Computed values

With DFT-PBEsol, we obtain for SrNiCuSi(11-20) (P-6m2) (thickness t = 10.1 Å) a vacuum work function of 3.45 eV.

With DFT (r2SCAN), we obtain for a (001) slab of Ru2Co3 (approximately 13 Å thick, {110} in cubic notation, with iridium replacing the outermost ruthenium) (remark: doubtful) a vacuum work function of 4.91 eV.

With v2-sregTM, we obtain for the (10-10) surface of HgBi2 (P-3m1) (3.9 Å film) a vacuum work function of 4.26 eV.

Calculations on the (11-20) surface of ScCo2ZnGe2 (P-3m1) (5.9 Å film) with hybrid DFT (HSE06) yield a vacuum work function of 4.40 eV.

Calculations on La4Y4Sc(1 0 1) (I4/mmm) (thickness t = 9.1 Å) with vdW-DF3-opt1 yield a vacuum work function of 3.17 eV.

With DFT (r2SCAN), we obtain for the (100) surface of SrMg2Zn2 (I4/mmm) (13.3 Å film) a vacuum work function of 3.34 eV.

With r2SCAN+D3(BJ), we obtain for the (010) surface of Ti5In (Amm2) (7.3 Å film) a vacuum work function of 3.34 eV.

With hybrid DFT (HSE06), we obtain for YScAs(1 0 0) (P4/nmm) (thickness t = 6.1 Å) a vacuum work function of 3.48 eV.